Simulation summary

| crystal | system | functional | remark | reaction energy for chemisorption from the gas, with reaction at the surface (negative = exothermic) [eV] |
|---|---|---|---|---|
| AlMe3 adsorbed on fluorinated monoclinic HfO2(-111), with 18.3 F per nm² | coverage 0.76 per nm², reacted: split into AlCH3 (on F) and C2H6 (unbound), 2 Al-C bonds opened and 1 C-C bond formed | HSE06-D3//r²SCAN+rVV10 | not checked against measurements; counts from the monomer, though the vapour can be largely dimers; the surface is metastable, as it has a lower form; other products may be lower | -1.60 |